Computed values

We ran PBEsol on Sr at the Ti position in trititanium aluminide (P6_3/mmc, hexagonal) (site fraction 1/18) and found that its theoretical energy gap between occupied and unoccupied states is 0.000 eV.
We ran r2SCAN on a neutral Sb vacancy in Cu3SbSe4 (P-43m) (32-atom cell) and found that its DOS near EF (about ±0.4 eV) is 0.593 states/eV per atom.
We ran WC on Co at the Li position in elpasolite K2LiAlH6 (site fraction 1/4) and found that its total spin magnetic moment of the cell is 2 μB and its largest local spin magnetic moment μ_spin is 1.660 μB.
When the YLuO3(11-20) surface (R3c, rhombohedral) (8.5 Å thick layer) is calculated with HSE06, the theoretical minimum direct energy gap is 4.635 eV.
We ran r2SCAN on Mg7AgSi4 (Cm, monoclinic) (widely separated impurity pair) and found that its DOS near EF (about ±0.4 eV) is 0.245 states/eV per atom.
When a neutral In vacancy in Au3In (Pm-3m) (32-atom cell) is calculated with r2SCAN (remark: doubtful), the DOS near EF (about ±0.4 eV) is 0.298 states/eV per atom.
When the (001) surface of IrRh2 (I41/amd) (17.1 Å film) is calculated with PET-MAD-S 1.6 (machine-learned potential), the surface energy is 2.95 J/m^2.
When the Ag7Cu3(010) surface (Amm2, orthorhombic) (4.0 Å thick layer) is calculated with r2SCAN, the surface energy is 1.14 J/m^2.
We ran vdW-DF2 on TiMnSe4 (C2/m, monoclinic) and found that its DOS near EF (about ±0.2 eV) is 0.410 states/eV per atom, its spin polarization ratio near the Fermi energy is -22.49 % and its largest local spin magnetic moment μ_spin is 2.726 μB.
We ran r2SCAN on the Rh3Pd(110) surface (P4/mmm, tetragonal) (7.6 Å thick layer) and found that its average nearest-neighbor distance is 2.633 angstrom, its film thickness measured between the outermost atomic centers is 5.819 angstrom and its shortest interatomic distance d_min is 2.607 angstrom.
We ran PBEsol on the IrBiSb(100) surface (P2_1/c, monoclinic) (6.1 Å thick layer) and found that its surface energy is 0.91 J/m^2.
When the (010) surface of TiCu3O4 (Cm) (5.9 Å film) is calculated with r2SCAN, the surface energy is 0.51 J/m^2.
We ran r2SCANh on ScInW2O8 (P-3m1) and found that its optical absorption threshold at 10 per micron is 5.479 eV, its reflectance R at λ = 589 nm is 9.959 %, its 589 nm refractive index is 1.922, its k (589 nm) is 0.000, its 193 nm refractive index is 2.594 and its k (193 nm) is 0.776.
When a neutral Sr vacancy in SrMgCu2 (P63/mmc) (32-atom cell, from the pure elements) is calculated with r2SCAN-L (remark: doubtful: it includes the strain energy of another functional's geometry), the energy of formation is 2.44 eV.
When Ir substituting for Co (12-fold site) in Co2Al5 (P63/mmc) (1 in 8) is calculated with mBEEF (remark: doubtful: it includes the strain energy of another functional's geometry), the ΔE_sub is -1.24 eV.
We ran PET-OMat-S (machine-learned potential) on Sb at the N position (next to 1 P) in wurtzite-derived Zn2PN3 (site fraction 1/18) and found that its ΔE_sub is 5.31 eV.
When TiPd4Al3 (R-3m, rhombohedral) is calculated with MACE-MPA-0 (machine-learned potential), the Hill shear modulus is 21.36 GPa, the VRH-averaged elastic modulus E is 60.92 GPa, the elastic stiffness constant C11 is 204.6 GPa, the elastic stiffness constant C12 is 120.3 GPa, the elastic stiffness constant C13 is 90.64 GPa and the elastic stiffness constant C33 is 222.4 GPa.
We ran PBEsol on YAuCuIn (F-43m, cubic) and found that its formation enthalpy is -0.53 eV atom⁻¹.
When a neutral P antisite on the Al site (site 1 of 2) in Ga4Al2PAs5 (P1, triclinic) (pure-element reservoirs, 24-atom supercell) is calculated with PET-OMat-S (machine-learned potential), the energy of formation is 2.55 eV.
When Ag at the Ti position in ramsdellite titanium dioxide (Pnma, orthorhombic) (site fraction 1/8) is calculated with r2SCAN+rVV10, the total spin magnetic moment of the cell is 1 μB and the largest local spin magnetic moment μ_spin is 0.329 μB.
When Ti at the Mn position in full-Heusler MnCo2Ge (site fraction 1/8) is calculated with PBEsol, the DOS near EF (about ±0.4 eV) is 0.394 states/eV per atom, the spin polarization ratio near the Fermi energy is 53.77 %, the total spin magnetic moment of the cell is 37 μB and the largest local spin magnetic moment μ_spin is 3.050 μB.
When Mg2B (P-3m1, trigonal) is calculated with HSE06, the theoretical band gap Eg is 0.00 eV.
When a neutral Hg-on-Te antisite (site 3 of 6) in CdHg5Te6 (P3m1) (36-atom cell, from the pure elements) is calculated with HSE06 (remark: doubtful: it includes the strain energy of another functional's geometry), the energy of formation is 2.04 eV.
We ran PBEsol on Sb substituting for Te in PbCd3Se3Te (Pmm2) (1 in 4) and found that its theoretical max. energy gap near EF is 1.082 eV and its theoretical energy gap between occupied and unoccupied states is 0.000 eV.